DFT results

## Pd2Cu5Ag2 (C2/m)
r2SCAN results
interband part of Im ε(ω) at a photon energy of 3 eV: 8.4
interband part of Im ε(ω) at a photon energy of 5 eV: 4.8

## Ba2InBi2 (Cmc21)
r²SCAN+rVV10 results
interband part of Im ε(ω) at a photon energy of 0.5 eV: 3.8
interband part of Im ε(ω) at a photon energy of 0.75 eV: 6.5
interband part of Im ε(ω) at a photon energy of 1 eV: 8.5
interband part of Im ε(ω) at a photon energy of 1.25 eV: 7.8
interband part of Im ε(ω) at a photon energy of 1.5 eV: 7.9
interband part of Im ε(ω) at a photon energy of 2 eV: 11

## cubic MgCuAg2 (Fm-3m)
r2SCAN results
interband part of Im ε(ω) at a photon energy of 3 eV: 5.4
interband part of Im ε(ω) at a photon energy of 5 eV: 3.3

## La2RuZn6 (C2/m)
r2SCAN results
interband part of Im ε(ω) at a photon energy of 0.5 eV: 56
interband part of Im ε(ω) at a photon energy of 0.75 eV: 51
interband part of Im ε(ω) at a photon energy of 1 eV: 40
interband part of Im ε(ω) at a photon energy of 1.25 eV: 36
interband part of Im ε(ω) at a photon energy of 1.5 eV: 32
interband part of Im ε(ω) at a photon energy of 2 eV: 21

## rhombohedral Hf2VMn3 (R-3m)
r2SCAN results
interband part of Im ε(ω) at a photon energy of 0.5 eV: 66
interband part of Im ε(ω) at a photon energy of 0.75 eV: 49
interband part of Im ε(ω) at a photon energy of 1 eV: 36
interband part of Im ε(ω) at a photon energy of 1.25 eV: 25
interband part of Im ε(ω) at a photon energy of 1.5 eV: 26
interband part of Im ε(ω) at a photon energy of 2 eV: 23

## tetragonal Y2Ni4InSn3 (P-4m2)
r2SCAN results
interband part of Im ε(ω) at a photon energy of 0.5 eV: 56
interband part of Im ε(ω) at a photon energy of 0.75 eV: 28
interband part of Im ε(ω) at a photon energy of 1 eV: 18
interband part of Im ε(ω) at a photon energy of 1.25 eV: 14
interband part of Im ε(ω) at a photon energy of 1.5 eV: 13
interband part of Im ε(ω) at a photon energy of 2 eV: 10

## tetragonal Pd5Cu4Al (P4/mmm)
r2SCAN results
interband part of Im ε(ω) at a photon energy of 0.5 eV: 58
interband part of Im ε(ω) at a photon energy of 0.75 eV: 40
interband part of Im ε(ω) at a photon energy of 1 eV: 32
interband part of Im ε(ω) at a photon energy of 1.25 eV: 34
interband part of Im ε(ω) at a photon energy of 1.5 eV: 33
interband part of Im ε(ω) at a photon energy of 2 eV: 17

## Mg4Au5In (P4/mmm)
r2SCAN results
interband part of Im ε(ω) at a photon energy of 3 eV: 3.6
interband part of Im ε(ω) at a photon energy of 5 eV: 2.8

## Ti2GaN MAX phase
r2SCAN results
interband part of Im ε(ω) at a photon energy of 0.5 eV: 29
interband part of Im ε(ω) at a photon energy of 0.75 eV: 33
interband part of Im ε(ω) at a photon energy of 1 eV: 33
interband part of Im ε(ω) at a photon energy of 1.25 eV: 25
interband part of Im ε(ω) at a photon energy of 1.5 eV: 24
interband part of Im ε(ω) at a photon energy of 2 eV: 22

## SnP2 (Pa-3)
r2SCAN results
interband part of Im ε(ω) at a photon energy of 3 eV: 21
interband part of Im ε(ω) at a photon energy of 5 eV: 14

## hexagonal Zr4AlGeC2 (P-6m2)
r2SCAN results
interband part of Im ε(ω) at a photon energy of 0.5 eV: 31
interband part of Im ε(ω) at a photon energy of 0.75 eV: 30
interband part of Im ε(ω) at a photon energy of 1 eV: 31
interband part of Im ε(ω) at a photon energy of 1.25 eV: 25
interband part of Im ε(ω) at a photon energy of 1.5 eV: 23
interband part of Im ε(ω) at a photon energy of 2 eV: 15

## Sr2Pd12Si7 (P-6)
r2SCAN results
interband part of Im ε(ω) at a photon energy of 3 eV: 11
interband part of Im ε(ω) at a photon energy of 5 eV: 6.3

## Y2Pt3AuAl4 (P-4m2)
r2SCAN results
interband part of Im ε(ω) at a photon energy of 0.5 eV: 101
interband part of Im ε(ω) at a photon energy of 0.75 eV: 47
interband part of Im ε(ω) at a photon energy of 1 eV: 32
interband part of Im ε(ω) at a photon energy of 1.25 eV: 19
interband part of Im ε(ω) at a photon energy of 1.5 eV: 18
interband part of Im ε(ω) at a photon energy of 2 eV: 13

## hexagonal Y2NS (P6_3/mmc)
r2SCAN results
interband part of Im ε(ω) at a photon energy of 0.5 eV: 0.48
interband part of Im ε(ω) at a photon energy of 0.75 eV: 0.11
interband part of Im ε(ω) at a photon energy of 1 eV: 1.2
interband part of Im ε(ω) at a photon energy of 1.25 eV: 3.8
interband part of Im ε(ω) at a photon energy of 1.5 eV: 5.3
interband part of Im ε(ω) at a photon energy of 2 eV: 9.1

## monoclinic ZnIn6Bi (C2/m)
r2SCAN results
interband part of Im ε(ω) at a photon energy of 3 eV: 6.8
interband part of Im ε(ω) at a photon energy of 5 eV: 1.3

## orthorhombic Y6Cu2Ag (Immm)
r2SCAN results
interband part of Im ε(ω) at a photon energy of 3 eV: 7.0
interband part of Im ε(ω) at a photon energy of 5 eV: 4.6